Computed values

crystal; case; method; remark; result
Pca2₁ Hf0.5Zr0.5O2 with 3.12% Zn on cation sites, compensated by vacancies on 1.56% of O sites; +2% biaxial strain relative to the polar phase's (001) plane, lowest-energy orientation for this phase, one Zr16Hf15ZnO63 SQS cell; r²SCAN+rVV10; -; "effective coordination number of zinc 4.9; average length of bonds to Zn 2.080 Å; effective coordination number of hafnium 6.6; average length of bonds to Hf 2.134 Å; effective coordination number of zirconium 6.5; average length of bonds to Zr 2.150 Å"
hafnium-doped, cation-deficient Zn0.67Mg0.33O, hexagonal BN-like polymorph with planarity enforced, 4.17% dopant and 4.17% compensating vacancies on cation sites; stress-free, Zn28Mg16Hf2O48 SQS supercell, one configuration; r²SCAN+rVV10; -; "effective coordination number of zinc 4.5; average length of bonds to Zn 2.030 Å; effective coordination number of magnesium 4.6; average length of bonds to Mg 2.022 Å; effective coordination number of hafnium 4.7; average length of bonds to Hf 2.012 Å"
zincblende Zn0.67Mg0.33O with 16.7% Ca cation substitution; stress-free, Zn24Mg16Ca8O48 SQS supercell, one configuration; r²SCAN+rVV10; -; "effective coordination number of zinc 4.0; average length of bonds to Zn 1.981 Å; effective coordination number of magnesium 4.0; average length of bonds to Mg 1.969 Å; effective coordination number of calcium 4.0; average length of bonds to Ca 2.202 Å"
rutile TiO2 with 4 Zn for Ti and 8 Ta for Ti in 12 formula units; lowest arrangement found, stress-free, space group P42/mnm; r²SCAN+rVV10; not checked against measurements; "Zn effective coordination number 6; maximum displacement of zinc atoms from their ideal sites 0.00 Å; maximum displacement of oxygen atoms from their ideal sites 0.11 Å"
zinc blende ZnO with Na on 8.33% of the cation sites and Sc on 8.33% of the cation sites; stress-free, one quasi-random Zn40Na4Sc4O48 cell; r²SCAN+rVV10; -; "effective coordination number of zinc 3.9; average length of bonds to Zn 1.967 Å; effective coordination number of scandium 4.0; average length of bonds to Sc 1.984 Å; effective coordination number of sodium 4.0; average length of bonds to Na 2.203 Å"
zinc blende Zn0.67Mg0.33O doped with Zr on 2.08% of cation sites, charge-compensated by cation vacancies on 2.08% of cation sites; stress-free, Zn30Mg16ZrO48 SQS supercell, one configuration; r²SCAN+rVV10; -; "effective coordination number of zinc 4.0; average length of bonds to Zn 1.970 Å; effective coordination number of magnesium 4.0; average length of bonds to Mg 1.956 Å; effective coordination number of zirconium 3.9; average length of bonds to Zr 1.972 Å"
monoclinic (P21/c) ZrO2 with Zn on 3.12% of the cation sites and compensating vacancies on 1.56% of the O sites; clamped to the polar phase's (001) plane at +2% biaxial strain, in its own lowest orientation, one quasi-random Zr31ZnO63 cell; r²SCAN+rVV10; -; "effective coordination number of zinc 5.3; average length of bonds to Zn 2.108 Å; effective coordination number of zirconium 6.6; average length of bonds to Zr 2.136 Å; effective coordination number of oxygen 3.4; average length of bonds to O 2.138 Å"